Calculated properties

tetragonal Ga2MgTe4 (#111) / r2SCAN+rVV10 / heat of formation: -0.55 eV/atom
triclinic C9H16O4 (#2) / r2SCAN with spin–orbit coupling / spin-orbit-induced spin splitting in the valence band: 0.00 meV / valence-band spin-splitting coefficient α: 0.00 eV Å / magnitude of the conduction-band spin splitting: 0.00 meV / conduction-band spin-splitting coefficient α: 0.00 eV Å
triclinic C8H8N2OS (#2) / r2SCAN+rVV10 / effective mass of electrons: 4.90 m_0
hexagonal BiC2GaTi4 (#187) / r2SCAN / C11: 273 GPa / C12: 97.2 GPa / C13: 62.4 GPa / C33: 237 GPa / C44: 81.5 GPa
cubic In3Se4 (#215) / r2SCAN+rVV10 / average volume per atom: 30.4 Å3/atom
Na2Pb3HfS6 (C2/m) / r2SCAN / lead 6s occupation number per atom: 1.9 / VBM-referenced center of mass of the occupied Pb 6s partial DOS: -7.26 eV / lead 6p occupation number per atom: 1.5 / hafnium 5d occupation number per atom: 2.5 / sulfur 3p occupation number per atom: 4.8 / VBM-referenced center of mass of the occupied S 3p partial DOS: -2.62 eV
triclinic C15H15N5O4 (#2) / r2SCAN+rVV10 shifted to the HSE06 gap / refractive index at 589 nm nearly parallel to a*: 1.76 / principal index of refraction at λ = 589 nm with vibration direction 9° from c: 2.61 / index of refraction at 589 nm along a principal axis tilted 38° from b: 5.24
Sr5Ga6O14 (P21/c) / r2SCAN / VB1–VB2 splitting: 0.00 eV
trigonal C6FeN6Pb2 (#147) / r2SCAN+rVV10 shifted to the HSE06 gap / E_onset (direct absorption, α = 1/μm): 4.80 eV / calculated blueshift of the absorption onset from the bandgap: 0.05 eV / E_onset (direct absorption, α = 10/μm): 4.95 eV / direct absorption coefficient at 589 nm: 0.00 per μm / theoretical maximum power conversion efficiency of a 0.5 μm thick solar cell from direct absorption: 0.0 %
hexagonal O3RuSr (#186) / r2SCAN / DOS effective mass md* of the conduction band: 2.6 m_0 / conduction band effective density of states Nc at 300 K: 1e+20 cm⁻³ / ΔE to next CB (same spin): 0.03 eV / effective mass (holes): 2.2 m_0 / valence-band density-of-states effective mass: 4.8 m_0 / hole effective density of states (Nv) at 300 K: 2.6e+20 cm⁻³
Pd2Cu2Ag3 (Cmmm) / r2SCAN / optical reflectivity R at 450 nm: 56 % / optical reflectivity R at 550 nm: 59 % / optical reflectivity R at 633 nm: 64 % / optical reflectivity R at 650 nm: 64 %
tetragonal Ga5Y2Zn (#107) / r2SCAN / ρλ along the worst axis: 18.0 ×10⁻¹⁶ Ω m²